[optB88-vdW//rev-vdW-DF2] elementary step BH3(ad) → BH2(ad) + H(ad) on acac-modified Ir(111) (ligand density 1.9 nm⁻²), 1.61 nm² cell, acac: acetylacetonate (remark: not checked against measurements): ΔE of reaction with adsorbates at infinite separation = 0.01 eV
[HSE06 on r2SCAN+rVV10 geometries] 2H-WSe2 (space group P63/mmc) with O replacing 2.08% of the Se atoms (6.7×10²⁰ cm⁻³), layered bulk crystal, periodic neutral dopants, pristine r2SCAN+rVV10 cell, no SOC (remark: not checked against measurements): CB group velocity divided by that of the pristine host, corrected for supercell folding and taken at the level one electron per impurity atom would reach = 0.96, conduction-band unfolding weight at the nominal Fermi energy for one electron per impurity = 92 %, O-projected weight of the conduction band at the EF expected for one electron per dopant = 0.2 %, CB weight on replaced host atom (undoped, at EF for n = N_dopant) = 0.5 %
[r²SCAN] amorphous multicomponent oxide with In, Ga and Zn cations in a mole ratio of 5:1:6, O atom (neighbours Zn at 1.90 Å (which has 4 O), Zn at 2.01 Å (5 O), In at 2.06 Å (5 O); 3.16 Å from the defect) at an O vacancy holding one H (charge -1; as H on metal; the missing O was bonded to 3 In and 1 Zn; nearest metals Zn at 1.7 Å, In at 1.9 Å, In at 2.7 Å, Zn at 3.1 Å and In at 3.2 Å) (remark: not checked against measurements; a learned potential made the glass; metals trap two of the electrons, and in HSE06 such forms are almost never as stable as charge +1; without the cell's charged background, about 0.2 eV higher per unit of positive charge; with the core hole its sign may differ): ΔEB(O 1s, initial state) with respect to the pristine-film O average = -0.91 eV, defect-induced initial-state shift in the O 1s binding energy of the same atom = -0.76 eV
[r2SCAN-D4/SMD//B3LYP-D4] the aqueous cleavage of the Si-C bond of SiF3-CH3 (a cluster model of a low-k organosilicate) by water, 6 further explicit waters, in pure water, associative path (remark: this method missed its lab check; in ωB97M-V/SMD it lies below a neighboring minimum, so is no barrier from that side): Gibbs energy ΔG at 25 °C of transition state 2 (2 hydrogen transfers) referenced to infinitely separated reactants = 18.9 kJ mol⁻¹
[r²SCAN] a-Ga-Zn-O (cation ratio Ga:Zn = 2:1), Zn atom (neighbours O at 1.96, 1.99 and 2.36 Å; nearest metal Zn at 2.86 Å; 1.81 Å from the defect) with the most spin in its sphere at an O vacancy (charge +1; the missing O was bonded to 2 Ga and 2 Zn; nearest metals Zn at 1.8 Å, Zn at 1.8 Å, Ga at 2.1 Å, Ga at 2.4 Å and Ga at 3.5 Å) (remark: a learned potential made the glass; this form is never the stable one in HSE06): s-orbital spin population in the atom's PAW sphere = 0.100 electrons, p component of the local spin magnetization in the PAW sphere = 0.053 electrons, d-orbital spin population in the atom's PAW sphere = 0.006 electrons
[harmonic transition-state theory on optB88-vdW//rev-vdW-DF2] dissociation of adsorbed SiH3OC(CH3)(CHC(CH3)(O)) into acac* and SiH3* on Pt(111), acac: acetylacetonate (remark: the same calculation in rev-vdW-DF2 missed its lab check on barriers; the path may rise further; it probably has a faster way to split; only an estimate, as no saddle converged; further bonds break past the saddle): log10(k_rev/s⁻¹) at 300 °C, per site at unit coverages = 9.8, log10 of the reactive sticking probability at 300 °C = 0.0
[r²SCAN] amorphous In-Ga-Zn oxide (In:Ga:Zn = 3:1:2), O atom (bonded to 3 In and 1 Zn; 3.94 Å from the defect) at an O vacancy holding two H (charge 0; as two H on metals; the missing O was bonded to 2 In, 1 Ga and 1 Zn; nearest metals In at 2.0 Å, In at 2.2 Å, Ga at 2.3 Å, Zn at 2.8 Å and Ga at 3.3 Å) (remark: such values missed their lab check; a learned potential made the glass; includes a lasting rearrangement of the glass): NQCC C_Q for ¹⁷O = 1.51 MHz, electric-field-gradient (EFG) asymmetry η = 0.24
[HSE06 ΔSCF on r2SCAN geometries] amorphous In-Ga oxide (In:Ga = 1:2), Ga atom (with a share of the trapped electrons; neighbours O at 1.84 and 2.07 Å; nearest metal In at 2.75 Å; 0.8 Å from the defect) at an O vacancy with one H 2.7 Å away (charge -1; as H on metal; the missing O was bonded to 1 In and 2 Ga; the metals nearest to the vacant site are Ga at 0.8 Å, In at 2.3 Å, Ga at 2.8 Å, Ga at 3.2 Å and Ga at 3.5 Å) (remark: not checked against measurements; a learned potential made the glass; metals trap two of the electrons, and in HSE06 such forms are almost never as stable as charge +1; without the cell's charged background, about 0.2 eV higher per unit of positive charge): Ga 2p chemical shift in binding energy, referenced to the average of all Ga sites in the defect-free film = -0.27 eV
[HSE] Si vacancy near the interface of nitrided SiO2 on the polar faces of 4H-SiC, 6.4 Å into the 4H-SiC from interface 2, the C face, (000-1), of 4H-SiC against nitrided SiO2, at a site bonded to 4 C (remark: one site in one model): total spin magnetization in charge state -3 = 1 μB, minimum carbon–carbon separation across the vacancy in the -3 charge state = 3.35 Å, largest local magnetic moment by Hirshfeld analysis, on C, charge state -3 = 0.55 μB
[HSE06 ΔSCF on r2SCAN+rVV10 geometries] dimer-reconstructed Si0.5Ge0.5(100) bearing OH on Si and H on Ge in all dimers, in an alternating left-right pattern along the row, surface Si atom (bonded to 2 Si and Ge, and to F of the adsorbate; 3.0 Å below the adsorbate-free surface's top heavy atom) beside reacted SF6 (split into F4S (with no bond to the surface) and 2 × F (on Si)), at a coverage of 0.82/nm² (remark: its lab check passed, but had no case like this; one random arrangement of the alloy; other products may be lower): Si 2p3/2 binding energy (referenced to the vacuum level of the adsorbate-free surface, calibrated to one measured line) = 104.88 eV, Si 2p3/2 CLS relative to the substrate component = 1.14 eV
[rev-vdW-DF2//r2SCAN+rVV10] H-saturated 4H-SiC(000-1) (one H on each topmost C) after 12.2 O/nm² of adsorption, periodic surface cell, 0.98 nm² in area (remark: a rebuilt layer, which a real surface needn't reach; on the hexagonally stacked one of this polytype's two terraces; r2SCAN+rVV10 missed its lab check on level shifts): E_vac(modified) − E_vac(unmodified), each relative to the potential deep in the slab = 0.21 eV
[LDA on PBEsol geometries] amorphous Ti60Si15O25, melt-quenched (remark: a learned potential made the glass): DOS(EF) = 0.73 states/(eV atom)
[LC-ωPBE-D3(BJ)/SMD//B3LYP-D4] cleavage of the Si–Ge bond by aqueous HF2⁻ in the SiH2(GeH3)-GeH3 cluster model of SiGe, no extra explicit waters, [etchant] = 1 mol/L, by an associative mechanism (remark: this method missed its lab check; the change with temperature is unreliable; with so few waters the barrier may be far off; ωB97M-V's barriers for Ge and SiGe are far above those from measured etch rates): log10 of the Eyring rate constant per bond (s⁻¹) at 80 °C and 1 M etchant = -0.8
[BEEF-vdW on rev-vdW-DF2 geometries] bare Ag(111), ordered monolayer of the phosphonic acid C11H23O3P (R-PO(OH)2 → RPO3H* + ½ H2, R = undec-10-enyl), 3.97 molecules per nm², 2 per cell (remark: not checked against measurements): energy change per molecule on reaction of the gas with the uncoated surface (negative if energy is released) = -1.43 eV, substrate workfunction (WF) before SAM deposition = 4.67 eV
[HSE06 on r2SCAN+rVV10 geometries] bilayer of α-In2Se3-type In2Te3 (fourfold side down) in AbBcA BaAcB stacking, registry given bottom first, anions in caps (remark: not checked against measurements; a layer's own planes slip at some shifts, so it may keep its form only by symmetry): calculated electronic band gap = 0.37 eV
[r2SCAN+rVV10] perovskite KTaO3, (111) film at -2% biaxial strain, space group R-3m (remark: not checked against measurements): effective coordination number of Ta = 6, maximum Ta displacement from the ideal position = 0.00 Å, maximum O displacement from the ideal position = 0.00 Å